Computed values

compound  system  theory  remark  result
gaseous CFCl2I  name: dichlorofluoroiodomethane  binary-encounter-Bethe (BEB) theory on G0W0 levels//ωB97X-D3(BJ)  not checked against measurements  electron energy E_max at peak ionization cross section 71 eV
(101) face of α-cristobalite SiO₂ carrying 4.9 NH₂ per nm²  etch step (*O)2SiF2 + HF(g) + H2O(g) → (*O)SiF3 + *OH + H2O(g) (HF breaking the Si-O back bond, with H2O as the proton's relay; once the site has reacted with 1 HF), 1.63 nm² supercell  transition-state theory on RPBE//r²SCAN+rVV10  r2SCAN+rVV10 missed its lab check on barriers; the surface is metastable, as it has a lower form  log₁₀[k(25 °C)/s⁻¹] for reaction from the adsorbed complex -16.8; log₁₀[k(250 °C)/s⁻¹] for reaction from the adsorbed complex -4.9; log₁₀[k(600 °C)/s⁻¹] for reaction from the adsorbed complex 1.4
reaction NiCp(NO)* → Ni(cyclo[CCHCHCHCH])(NO)* + H* on Al/Ni-terminated NiAl(110) precovered with 10.7 H per nm²  0.94 nm² surface supercell  harmonic transition-state theory on optB88-vdW//rev-vdW-DF2  the same calculation in rev-vdW-DF2 missed its lab check on clean surfaces' barriers; the layer rearranges into a higher form than its reference, and a lower one may exist; the barrier may be too high, as the path starts above the reactants' lowest state; may be too fast, as any rise to the separated fragments isn't counted  log10 of the forward rate constant in s⁻¹ at 200 °C -11.0; log10 of the forward rate constant in s⁻¹ at 300 °C -7.0; log10 of the forward rate constant in s⁻¹ at 400 °C -4.2
diffusion of the pair of substitutional P and a vacancy on Si sites along the (114)[1-10] symmetric tilt grain boundary in C11b WSi2  -  DFT (PBEsol)  not checked against measurements  barrier height for diffusive migration along [11̄0] 1.39 eV; barrier height for diffusive migration along [221̄] 2.62 eV; minimum migration barrier over directions, relative to the bulk value 0.43 eV; migration barrier in the easiest direction minus the bulk's, plus the segregation energy -1.30 eV